DFT results

* ordered Cs₀.₅K₀.₅H₂N (No. 6): PBEsol mean electron effective mass 0.43 m_e
* ordered Sn₀.₅Ge₀.₅S₀.₅Te₀.₅ (No. 8): HSE06 mean electron effective mass 0.17 m_e